First-principles data

GaCuPdHf(110) surface (F-43m), 6.6 Å film | HSE06 hybrid DFT (remark: doubtful: it includes the strain energy of another functional's geometry) | surface energy per unit area: 1.68 J m-2
InPdTi(10-10) surface (P-62m), 17.6 Å film | SevenNet-l3i5 (machine-learned potential) | surface energy per unit area: 1.13 J m-2